Calculated properties

Within hybrid DFT (HSE06), Tl8Ge5O14 (space group No. 167) is found to have a formation energy from the elements of -1.30 eV atom⁻¹.

MnFe6Al3 (space group No. 11) was studied in DFT (r2SCAN), where its G-modulus equals 67 GPa and its Young's modulus equals 171 GPa.

Ga15PbSnSb15 (space group No. 8) (gap: own, wavelength: 589, thickness: 500) was studied in r²SCAN with independent particles and HSEsol's gap, at long wavelengths, where its index of refraction n(λ → ∞) at the independent-particle level equals 3.97 and its Δn(ω→0) in the IPA equals 0.066.

Within DFT (r2SCAN), the (100) facet of half-Heusler ZrIrSb is found to have a surface energy per unit area of 1.97 J/m2.